We ran r²SCAN+rVV10//rev-vdW-DF2 on SiH2I surface species on a CoSi2(111) slab with silicon termination (remark: the same calculation in rev-vdW-DF2 missed its lab check) and found that its E_form (ref. SiH4(g), HI(g), H2(g)) is -1.96 eV.
We ran harmonic transition-state theory on optB88-vdW//rev-vdW-DF2 on the surface reaction SiF* + H* → HF* + Si* on the Si-terminated TaSi2(10-12) surface (remark: the same calculation in rev-vdW-DF2 missed its lab check on barriers) and found that its base-10 logarithm of the per-site forward rate constant in s⁻¹ at 200 °C and unit coverages is -9.9, its base-10 logarithm of the per-site forward rate constant in s⁻¹ at 300 °C and unit coverages is -5.9, its base-10 logarithm of the per-site forward rate constant in s⁻¹ at 400 °C and unit coverages is -3.0 and its log10 k_b (s⁻¹ per site, unit coverages) at 300 °C is 5.9.
When the aqueous cleavage of the Si-C bond of Si(OH)3-CH2SiH3 (a cluster model of SiC or SiCO) by OH⁻ (6 further explicit waters, etchant at 1 mol/L, associative path) is calculated with ωB97M-V/SMD//B3LYP-D4 (remark: this method missed its lab check), the electronic energy of the reactant complex relative to the isolated reactants is -83.5 kJ mol⁻¹, the electronic energy of the first saddle point (Si–O bond formation) measured from the separated reactants is -18.7 kJ mol⁻¹, the ΔE_elec of the intermediate (adduct) vs. separated reactants is -56.9 kJ mol⁻¹, the E_elec(TS2, Si–C breaking and H transfer) − E_elec(separated reactants) is 24.3 kJ mol⁻¹ and the electronic energy of the product complex relative to the isolated reactants is -158.5 kJ mol⁻¹.
When Si(OEt)4 adsorbed on chlorinated monoclinic HfO2(-111), with 2.3 terminal Cl and 6.9 bridging Cl per nm² (coverage 0.76 per nm², intact) is calculated with r²SCAN+rVV10, the E_def,surf is 0.01 eV, the deformation energy of the adsorbate is 0.02 eV, the adsorbate-surface interaction energy relative to the deformed fragments is -0.74 eV and the E_c^nl contribution to E_ads is -0.55 eV.
We ran r²SCAN+rVV10 on a (010)-oriented freestanding β-Ga2O3 (C2/m) film 10 cation layers thick (top and bottom surfaces each with 2 NH3 added per 69 Å², Miller indices of the 12.2 × 3.0 × 5.8 Å cell) (remark: not checked against measurements) and found that its avg. M–OH bond length (surface OH, bound to 1 cation) is 1.89 angstrom, its average Bader charge on surface OH species coordinated to 1 metal atom is -0.69 e, its average metal–OH bond length of surface μ_2-OH is 1.98 angstrom and its mean Bader charge of surface μ_2-OH is -0.65 e.
We ran r²SCAN+rVV10 with HSE06 band edges on Fe on Ge's site in α-GeTe (space group R3m) (in the growth that favours it most, with chemical potentials relative to the elements of -0.13 eV for Fe and 0 eV for Ge) (remark: not checked against measurements) and found that its formation energy E_f of the defect with charge +1 for a Fermi level at the top of the valence band is 0.91 eV, its formation energy E_f of the defect with charge 0 for a Fermi level at the top of the valence band is 0.74 eV, its formation energy E_f of the defect with charge -1 for a Fermi level at the top of the valence band is 1.23 eV and its ΔH_f (E_F = E_VBM + E_g/2) is 0.74 eV.
When the reaction Zr* + F* + SiI4(g) → ZrI* + SiFI3(g) at a top Zr atom (originally bonded to 6 F) on beta-ZrF4 (-111) (1.80 nm^2 surface supercell) is calculated with r²SCAN+rVV10 (remark: not checked against measurements), the ligand uptake energy (negative = exothermic) is -0.17 eV.
When a C atom (bonded to 2 H and 2 C) of intact adsorbed EtCOOH on bare RuAl(110) (coverage 1.00 per nm²) is calculated with RPBE ΔSCF on r²SCAN+rVV10 geometries (remark: its lab check passed, but had no case like this), the Fermi-referenced C 1s XPS binding energy calibrated to a single measured peak is 285.11 eV.